When CaMnTe2O8 (C2/m) is calculated with DFT-PBEsol (remark: doubtful), the hole effective mass (harmonic mean over directions) is 0.408 mₑ. When Ga4S4TeSe (Imm2) is calculated with PBEsol+SOC (remark: doubtful), the hole effective mass (harmonic mean over directions) is 2.373 mₑ. We ran TASK on BaNiZnBr6 (P312) (remark: doubtful) and found that its hole effective mass (harmonic mean over directions) is 3.203 mₑ. We ran DFT-PBEsol on Ca2MgTe3 (P-3m1) and found that its hole effective mass (harmonic mean over directions) is 0.330 mₑ, its modulus of rigidity (Hill average) is 25.84 GPa, its aggregate Young's modulus Y (VRH) is 64.68 GPa, its elastic constant C11 is 75.09 GPa and its elastic constant C12 is 25.35 GPa. We ran WC on Cd2BaO3 (P-3m1) (remark: doubtful) and found that its hole effective mass (harmonic mean over directions) is 1.037 mₑ. We ran DFT-r2SCAN on ScLu3S3O4 (Amm2) and found that its hole effective mass (harmonic mean over directions) is 0.779 mₑ, its largest normal-mode wavenumber at the simulation cell's Brillouin-zone center is 576.7 cm⁻¹ and its mixing enthalpy with respect to Amm2 Lu4S3O4 and Amm2 Sc4S3O4 is -5.376 meV per atom. We ran r²SCAN+SOC on ZnHg2Pb3S6 (P3m1) and found that its hole effective mass (harmonic mean over directions) is 0.566 mₑ. We ran DFT-r2SCAN on ordered InP0.75Sb0.25 (I-42m) and found that its hole effective mass (harmonic mean over directions) is 0.115 mₑ.